Within r²SCAN+rVV10, TlLuTe₂ (R3̄m) is found to have a rms displacement along one axis at 0 K (Tl) of 0.045 Å, a rms displacement along one axis at 0 K (Lu) of 0.036 Å and a rms displacement along one axis at 0 K (Te) of 0.039 Å.
Within r2SCAN meta-GGA, Sr₆CaZr(BO₃)₆ (R3̄) is found to have a rms displacement along one axis at 0 K (Sr) of 0.042 Å, a rms displacement along one axis at 0 K (Ca) of 0.047 Å, a rms displacement along one axis at 0 K (Zr) of 0.033 Å, a rms displacement along one axis at 0 K (B) of 0.054 Å and a rms displacement along one axis at 0 K (O) of 0.062 Å.
Within r2SCAN meta-GGA, orthorhombic zinc monoantimonide (Pbca) is found to have a rms displacement along one axis at 0 K (Zn) of 0.052 Å and a rms displacement along one axis at 0 K (Sb) of 0.039 Å.
β-barium tetraborate was studied in r2SCAN meta-GGA, where its rms displacement along one axis at 0 K (Ba) equals 0.034 Å, its rms displacement along one axis at 0 K (B) equals 0.049 Å and its rms displacement along one axis at 0 K (O) equals 0.049 Å.
Within r2SCAN meta-GGA, CaAlSiO4F (C2/c) is found to have a rms displacement along one axis at 0 K (Ca) of 0.050 Å, a rms displacement along one axis at 0 K (Al) of 0.042 Å, a rms displacement along one axis at 0 K (Si) of 0.039 Å, a rms displacement along one axis at 0 K (O) of 0.053 Å and a rms displacement along one axis at 0 K (F) of 0.054 Å.
Within r2SCAN meta-GGA, Sc₅Pd₄Si₆ (Immm) is found to have a rms displacement along one axis at 0 K (Sc) of 0.045 Å, a rms displacement along one axis at 0 K (Pd) of 0.036 Å and a rms displacement along one axis at 0 K (Si) of 0.047 Å.
distrontium cuprate (Immm) was studied in r2SCAN meta-GGA, where its rms displacement along one axis at 0 K (Sr) equals 0.038 Å, its rms displacement along one axis at 0 K (Cu) equals 0.039 Å and its rms displacement along one axis at 0 K (O) equals 0.058 Å.
Y6SbO12 (R-3) was studied in r2SCAN meta-GGA, where its rms displacement along one axis at 0 K (Y) equals 0.036 Å, its rms displacement along one axis at 0 K (Sb) equals 0.028 Å and its rms displacement along one axis at 0 K (O) equals 0.056 Å.
Within r2SCAN meta-GGA, Fe6GaGe (P4/mmm) is found to have a rms displacement along one axis at 0 K (Fe) of 0.040 Å, a rms displacement along one axis at 0 K (Ga) of 0.038 Å and a rms displacement along one axis at 0 K (Ge) of 0.038 Å.
MnCr(PO₄)₂ (P2₁/m) was studied in r²SCAN+U, where its rms displacement along one axis at 0 K (Mn) equals 0.039 Å, its rms displacement along one axis at 0 K (Cr) equals 0.038 Å, its rms displacement along one axis at 0 K (P) equals 0.039 Å and its rms displacement along one axis at 0 K (O) equals 0.055 Å.
witherite (barium carbonate) (Pnma) was studied in r2SCAN meta-GGA, where its rms displacement along one axis at 0 K (Ba) equals 0.038 Å, its rms displacement along one axis at 0 K (C) equals 0.055 Å and its rms displacement along one axis at 0 K (O) equals 0.067 Å.
garnet-type Na₃Li₃Cr₂F₁₂ was studied in r²SCAN+U, where its rms displacement along one axis at 0 K (Na) equals 0.069 Å, its rms displacement along one axis at 0 K (Li) equals 0.080 Å, its rms displacement along one axis at 0 K (Cr) equals 0.041 Å and its rms displacement along one axis at 0 K (F) equals 0.064 Å.
Within r2SCAN meta-GGA, CaGeF₆ (R3̄) is found to have a rms displacement along one axis at 0 K (Ca) of 0.051 Å, a rms displacement along one axis at 0 K (Ge) of 0.040 Å and a rms displacement along one axis at 0 K (F) of 0.069 Å.
Within r²SCAN+rVV10, SnGeOF₂ (C2/m) is found to have a rms displacement along one axis at 0 K (Sn) of 0.043 Å, a rms displacement along one axis at 0 K (Ge) of 0.046 Å, a rms displacement along one axis at 0 K (O) of 0.063 Å and a rms displacement along one axis at 0 K (F) of 0.075 Å.
Within r²SCAN+rVV10, K2S (Fm-3m) is found to have a rms displacement along one axis at 0 K (K) of 0.065 Å and a rms displacement along one axis at 0 K (S) of 0.063 Å.
Within r2SCAN meta-GGA, RbK(NO₃)₂ (C2/c) is found to have a rms displacement along one axis at 0 K (Rb) of 0.057 Å, a rms displacement along one axis at 0 K (K) of 0.065 Å, a rms displacement along one axis at 0 K (N) of 0.066 Å and a rms displacement along one axis at 0 K (O) of 0.086 Å.
Within r2SCAN meta-GGA, BaNd₂ZnO₅ (I4/mcm) is found to have a rms displacement along one axis at 0 K (Ba) of 0.037 Å, a rms displacement along one axis at 0 K (Nd) of 0.031 Å, a rms displacement along one axis at 0 K (Zn) of 0.039 Å and a rms displacement along one axis at 0 K (O) of 0.062 Å.
BaSrGa₄O₈ (Imm2) was studied in r2SCAN meta-GGA, where its rms displacement along one axis at 0 K (Ba) equals 0.041 Å, its rms displacement along one axis at 0 K (Sr) equals 0.040 Å, its rms displacement along one axis at 0 K (Ga) equals 0.038 Å and its rms displacement along one axis at 0 K (O) equals 0.061 Å.
Within r2SCAN meta-GGA, NiSi₂P₃ (Imm2) is found to have a rms displacement along one axis at 0 K (Ni) of 0.043 Å, a rms displacement along one axis at 0 K (Si) of 0.048 Å and a rms displacement along one axis at 0 K (P) of 0.047 Å.
CuScTe2 (C2/m) was studied in r²SCAN+rVV10, where its rms displacement along one axis at 0 K (Cu) equals 0.052 Å, its rms displacement along one axis at 0 K (Sc) equals 0.050 Å and its rms displacement along one axis at 0 K (Te) equals 0.039 Å.
Within r²SCAN+rVV10, Mn₂HfSe₆ (C2/m) is found to have a rms displacement along one axis at 0 K (Mn) of 0.044 Å, a rms displacement along one axis at 0 K (Hf) of 0.036 Å and a rms displacement along one axis at 0 K (Se) of 0.042 Å.
Gd₆BiO₁₂ (R3̄) was studied in r2SCAN meta-GGA, where its rms displacement along one axis at 0 K (Gd) equals 0.031 Å, its rms displacement along one axis at 0 K (Bi) equals 0.026 Å and its rms displacement along one axis at 0 K (O) equals 0.057 Å.
Within r2SCAN meta-GGA, SrGaO(BO₃) (Pccn) is found to have a rms displacement along one axis at 0 K (Sr) of 0.041 Å, a rms displacement along one axis at 0 K (Ga) of 0.039 Å, a rms displacement along one axis at 0 K (B) of 0.056 Å and a rms displacement along one axis at 0 K (O) of 0.062 Å.
Within r²SCAN+U, brownmillerite-type Ca₂Cr₂O₅ is found to have a rms displacement along one axis at 0 K (Ca) of 0.048 Å, a rms displacement along one axis at 0 K (Cr) of 0.038 Å and a rms displacement along one axis at 0 K (O) of 0.059 Å.
wurtz-stannite Cu₂MgSiSe₄ was studied in r2SCAN meta-GGA, where its rms displacement along one axis at 0 K (Cu) equals 0.054 Å, its rms displacement along one axis at 0 K (Mg) equals 0.062 Å, its rms displacement along one axis at 0 K (Si) equals 0.048 Å and its rms displacement along one axis at 0 K (Se) equals 0.043 Å.
MgO (P63mc) was studied in r2SCAN meta-GGA, where its rms displacement along one axis at 0 K (Mg) equals 0.049 Å and its rms displacement along one axis at 0 K (O) equals 0.054 Å.
x-Ca2SiO4 (P21/c) was studied in r2SCAN meta-GGA, where its rms displacement along one axis at 0 K (Ca) equals 0.050 Å, its rms displacement along one axis at 0 K (Si) equals 0.043 Å and its rms displacement along one axis at 0 K (O) equals 0.061 Å.
Within r²SCAN+U, ferric selenite (P6₃/m) is found to have a rms displacement along one axis at 0 K (Fe) of 0.044 Å, a rms displacement along one axis at 0 K (Se) of 0.040 Å and a rms displacement along one axis at 0 K (O) of 0.064 Å.
Within r²SCAN+rVV10, AgCd₂GaSe₄ (I4̄2m) is found to have a rms displacement along one axis at 0 K (Ag) of 0.056 Å, a rms displacement along one axis at 0 K (Cd) of 0.048 Å, a rms displacement along one axis at 0 K (Ga) of 0.045 Å and a rms displacement along one axis at 0 K (Se) of 0.046 Å.
scandium niobate (Pnc2) was studied in r2SCAN meta-GGA, where its rms displacement along one axis at 0 K (Sc) equals 0.041 Å, its rms displacement along one axis at 0 K (Nb) equals 0.032 Å and its rms displacement along one axis at 0 K (O) equals 0.055 Å.
hexagonal perovskite rubidium magnesium hydride was studied in r2SCAN meta-GGA, where its rms displacement along one axis at 0 K (Rb) equals 0.049 Å, its rms displacement along one axis at 0 K (Mg) equals 0.058 Å and its rms displacement along one axis at 0 K (H) equals 0.147 Å.
Within r2SCAN meta-GGA, PrMn₂Si₂ (I4/mmm) is found to have a rms displacement along one axis at 0 K (Pr) of 0.034 Å, a rms displacement along one axis at 0 K (Mn) of 0.044 Å and a rms displacement along one axis at 0 K (Si) of 0.049 Å.